Compound  System  Theory  Remark  log10 of the unblocked reaction probability per gas-surface encounter at 300 °C (no blocking by the layer)
reaction Mo(PhEt)2* → Mo(cyclo[C(CHCH3)CHCHCHCHCH])(PhEt)* + H* on Mo(321) precovered with 5.4 CO per nm²  1.67 nm² cell, PhEt: ethylbenzene  harmonic transition-state theory on rev-vdW-DF2  this method missed its lab check on clean surfaces' barriers; the barrier may be too low, as DFT didn't follow the whole path; may be too fast, as any rise to the separated fragments isn't counted  0.0